Computed values

alpha-aluminum(III) oxide (space group R3̄c, rhombohedral), Cl substituting for O neighboring Zn substituting for Al, in its lowest form at each charge; HSE06 hybrid DFT (remark: not checked against measurements); E(1+/0) - E_VBM: 0.79 eV; pressure coefficient of the energy separation from the VBM up to the (+1/0) level: -9 meV/GPa; rate of change with pressure of E_C − E_T for the (+1/0) level: 60 meV/GPa
orthorhombic hafnium(IV) oxide (HfO₂) (space group Pca2₁, orthorhombic), Si substituting for Hf, net spin 1 μB at charge +1 and 0 μB at charge 0; HISS (remark: such values missed their lab check); photon energy of vertical emission on electron capture at charge +1, if radiative: 3.62 eV; vertical hole photoionization energy of the defect in charge state +1: 3.35 eV